Calculated properties

cubic CaMgCd2 (space group Fm-3m, #225); DFT-PBEsol; resistivity at 300 K 14.8 μΩ cm